Formula, Case, Functional, Remark, Initial-state N 1s binding-energy shift from the perfect crystal (mean over 2 atoms 2.1 Å from the defect's centre) [eV], Initial-state N 1s binding-energy shift from the perfect crystal (one atom 2.5 Å from the defect's centre) [eV], Initial-state N 1s binding-energy shift from the perfect crystal (one atom 3.0 Å from the defect's centre) [eV], "Initial-state N 1s binding-energy shift from the perfect crystal (one atom 3.3 Å from the defect's centre, the lower in value of 2 sorts there) [eV]", "Initial-state N 1s binding-energy shift from the perfect crystal (one atom 3.3 Å from the defect's centre, the higher in value of 2 sorts there) [eV]", Initial-state N 1s binding-energy shift from the perfect crystal (one atom 3.4 Å from the defect's centre) [eV]
GaN (gallium(III) nitride), "Ir in an interstitial position (Ir_{i}), q = -1", DFT-r2SCAN, such values missed their lab check, -1.19, -0.54, -0.56, -0.57, -0.18, -0.56